Computed values

- V-Ru-Ni compound VRuNi (space group No. 187): optB86b-vdW heat of formation -0.08 eV/atom
- iridium indium oxide IrInO₄ (space group No. 14): SevenNet-l3i5 (machine-learned potential) V/N 12.2 Å³/atom
- Mo-Ni compound MoNi (space group No. 123), lattice parameters set to MoIr values: GGA-PBEsol lowest Γ-point phonon frequency excluding acoustic modes (imaginary reported as negative) 132.3 cm-1
- Zr-Pd-Au compound ZrPd₂Au (space group No. 139): HISS computed band gap 0.00 eV